DFT results

Crystal & Space group & System & Functional & Result \\
\hline
Pd3In7 & Im-3m & - & DFT-PBE & density 8.40 g/cm³; energy above competing phases -34 meV/atom; cohesive energy 3.12 eV/atom; states at Fermi level 0.19 per eV per atom \\
CoF3 & #15 & transition: Néel & PBE force theorem, mean field & mean-field Néel temperature by the force theorem 248 K \\
BeV2O6 & #2 & - & r²SCAN+U & magnetic moment 0.00 μB/atom \\
CsGaO2 & #64 & - & DFT (r2SCAN) & volume 19.3 Å³/atom \\
Sc3Os3Cu2Be & C2/m & - & DFT (r2SCAN) & density 10.09 g/cm³; energy above competing phases 17 meV/atom; cohesive energy 5.69 eV/atom; states at Fermi level 0.68 per eV per atom \\
LiMnPO4 & Pc & - & r²SCAN+U & formation energy -2.50 eV/atom \\
TiSi5O12 & #1 & - & DFT (r2SCAN) & density 2.05 g/cm³; energy above competing phases 39 meV/atom; cohesive energy 6.48 eV/atom \\
Gd4O5Se & #164 & - & DFT (r2SCAN) & formation energy -3.50 eV/atom \\